Computed values

barium oxide Ba<sub>2</sub>O (P4/nmm), (101) face
functional: r2SCAN
work function Φ: 2.19 eV

intermetallic Ti<sub>2</sub>MoIn(210) surface (Fm-3m)
functional: r2SCAN
surface energy per unit area: 2.10 J/m²

double perovskite NaLa<sub>2</sub>RuO<sub>6</sub>
functional: r2SCAN
E<sub>form</sub>: -2.65 eV per atom

Hf<sub>4</sub>BN<sub>2</sub> (R-3m)
functional: PBEsol
E<sub>form</sub>: -1.27 eV per atom